First-principles data

| formula | symmetry | case | theory | mean electron effective mass [electron masses] |
|---|---|---|---|---|
| YbNaCs₂Cl₆ | #225 | +2.4% biaxial strain parallel to (001) | DFT (PBEsol) | 0.38 |